Task: estimate the GGA-PBEsol result for Pt$_2$FeSi [#69].
Answer: volume per atom 13.4 Å³ per atom

Q: What does r2SCAN+D4 give for Al$_6$Se$_5$S [#156] (external pressure of 1 GPa)?
A: The volume per atom is 23.7 Å³ per atom.

Task: estimate the GGA-PBEsol result for Sr2HgAsSb [Cmc21] (+1% biaxial strain in the (001) plane).
Answer: volume per atom 30.6 Å³ per atom

Task: estimate the PET-OMat-S (machine-learned potential) result for KAg$_2$TlSe$_2$ [#164].
Answer: volume per atom 28.0 Å³ per atom